transition-state theory on HSE06-D3(BJ)//r2SCAN+rVV10 run on otherwise clean Si(001)-2×1 with its in-plane lattice constant strained by +3.0%, reaction BH2* → BH* + H* (decomposition of an adsorbed fragment; the group's H moves to a surface Si atom that is three or more bonds from its site, and its B atom bonds to a surface Si atom that is two bonds from its site) at the two atoms of one dimer (Si-BH2 and Si-H), slab model with a 2.51 nm² lateral cell (remark: r2SCAN+rVV10 missed its lab check on barriers; a bare dimer is flat rather than buckled in some state; a spin crossing wasn't calculated; on this stretched face a flat dimer may be lower; the surface rearranged as it relaxed) finished: log₁₀ of the first-order rate constant for barrier crossing at 400 °C, in s⁻¹ = -1.9, log₁₀ of the first-order rate constant for barrier crossing at 600 °C, in s⁻¹ = 1.6, log₁₀ of the first-order rate constant for barrier crossing at 800 °C, in s⁻¹ = 3.8, log₁₀ of the first-order rate constant for barrier crossing at 1000 °C, in s⁻¹ = 5.4
transition-state theory on RPBE//r2SCAN+rVV10 run on amorphous SiO2 with 4.1 OH per nm², etch step (*O)2SiF2 + HF(g) + HF(g) → (*O)SiF3 + *OH + HF(g) (HF breaking the Si-O back bond, with a second HF as the proton's relay; once the site has reacted with 1 HF), at a site where one Si atom starts bonded to F at 1.57, F at 1.58, O at 1.59, O at 1.61 Å, 1.45 nm² cell (remark: r2SCAN+rVV10 missed its lab check on barriers; one patch of a glass that a learned potential made; one site of one small amorphous model; the surface is metastable, as it has a lower form) finished: log10 k (k in s⁻¹) at 25 °C, starting from the adsorbed state = -12.0, log10 k (k in s⁻¹) at 250 °C, starting from the adsorbed state = -2.1, log10 k (k in s⁻¹) at 600 °C, starting from the adsorbed state = 3.1